rhombohedral intermetallic Mg4NiAu2(10-10) surface (space group R-3m, No. 166), 5.2 Å thick by r2SCAN+rVV10 => calculated energy gap 0.00 eV
NbV3Mo2Si4 (space group Amm2) by DFT (LDA) (remark: doubtful: it includes the strain energy of another functional's geometry) => ΔH_mix relative to Nb2MoSi2 (P4/mbm) and V2MoSi2 (P4/mbm) 17.17 meV per atom
orthorhombic GeO8Ti2Zr(0 1 0) surface (space group Cmm2, No. 35), 9.9 Å thick by HISS => calculated energy gap 3.40 eV
tetragonal zirconium vanadium boride (ZrV2B2) (space group I4/mmm, No. 139), (1 0 0)-oriented surface, 10.2 Å thick by hybrid DFT (HSE06) => DOS within ~0.2 eV of EF 0.490 states/eV per atom